First-principles data

CH3CH2O(ads) on Ir(111) with an initial EtCp coverage of 1.9 per nm², surface cell area 1.61 nm² by optB88-vdW//rev-vdW-DF2 (remark: the same calculation in rev-vdW-DF2 missed its lab check on clean surfaces) => formation energy (against CH4(g), H2O(g) and H2(g)) 1.40 eV